Simulation summary

compound, case, method, remark, quadrupole coupling C_Q of ¹⁷O [MHz]
"InGaZnO4 (amorphous, quench rate = 3 K/ps)", "O atom (bonded to 1 In, 1 Ga and 1 Zn at 1.80 to 2.09 Å), defect-free quenched configuration #2", r2SCAN with semicore states, such values missed their lab check; a learned potential made the glass, 4.41